Calculated properties

r²SCAN+rVV10 run on C9H10ClCuNO3P (No. 2) finished: electron DOS mass m_de = 4.5 m0, effective density of states at the conduction band edge at 300 K = 2.4e+20 cm^-3, splitting between the lowest and second-lowest conduction bands = 0.10 eV, hole effective mass m_h* = 16 m0, density of states effective mass of holes = 9.4 m0, effective DOS N_v (T = 300 K) = 7.3e+20 cm^-3
r2SCAN run on InLa2N3 (No. 15) finished: electron DOS mass m_de = 0.92 m0, effective density of states at the conduction band edge at 300 K = 2.2e+19 cm^-3, splitting between the lowest and second-lowest conduction bands = 0.18 eV, hole effective mass m_h* = 2.1 m0, density of states effective mass of holes = 4.1 m0, effective DOS N_v (T = 300 K) = 2e+20 cm^-3
r2SCAN run on cubic BiLi3 finished: electron DOS mass m_de = 0.76 m0, effective density of states at the conduction band edge at 300 K = 1.7e+19 cm^-3, splitting between the lowest and second-lowest conduction bands = 2.46 eV, hole effective mass m_h* = 0.29 m0, density of states effective mass of holes = 2.5 m0, effective DOS N_v (T = 300 K) = 9.6e+19 cm^-3
r²SCAN+U+rVV10 run on C5H6MnN2O6 (No. 14) finished: electron DOS mass m_de = 12 m0, effective density of states at the conduction band edge at 300 K = 1e+21 cm^-3, energy separation to the next conduction band of the same spin = 0.00 eV, hole effective mass m_h* = 13 m0, density of states effective mass of holes = 9.2 m0, effective DOS N_v (T = 300 K) = 7e+20 cm^-3
r²SCAN+U+rVV10 run on AlBr6Mn (No. 12) finished: electron DOS mass m_de = 3.7 m0, effective density of states at the conduction band edge at 300 K = 1.8e+20 cm^-3, energy separation to the next conduction band of the same spin = 2.78 eV, hole effective mass m_h* = 8.1 m0, density of states effective mass of holes = 9.1 m0, effective DOS N_v (T = 300 K) = 6.9e+20 cm^-3
r2SCAN run on GeMgO3 (No. 51) finished: electron DOS mass m_de = 0.36 m0, effective density of states at the conduction band edge at 300 K = 5.4e+18 cm^-3, splitting between the lowest and second-lowest conduction bands = 1.48 eV, hole effective mass m_h* = 2.5 m0, density of states effective mass of holes = 3.0 m0, effective DOS N_v (T = 300 K) = 1.3e+20 cm^-3
r²SCAN+rVV10 run on Br6H2Re (No. 14) finished: electron DOS mass m_de = 7.9 m0, effective density of states at the conduction band edge at 300 K = 5.6e+20 cm^-3, energy separation to the next conduction band of the same spin = 0.00 eV, hole effective mass m_h* = 7.7 m0, density of states effective mass of holes = 7.2 m0, effective DOS N_v (T = 300 K) = 4.8e+20 cm^-3
r²SCAN+rVV10 run on Fr2O2 (No. 71) finished: electron DOS mass m_de = 0.87 m0, effective density of states at the conduction band edge at 300 K = 2e+19 cm^-3, splitting between the lowest and second-lowest conduction bands = 0.83 eV, hole effective mass m_h* = 1.6 m0, density of states effective mass of holes = 1.6 m0, effective DOS N_v (T = 300 K) = 5.2e+19 cm^-3